First-principles data

With OFR2, we obtain for Cd substituting for Ca (11-fold site) in Ca3SiO [Imma] (1 in 18) a calculated HOMO-LUMO gap of 0.026 eV.